Computed values

3C-carborundum in F-43m, no. 216, Li incorporated on the Si sublattice by DD-RSH-CAM (remark: a charge may not be stable) => lowest stable charge state -3 e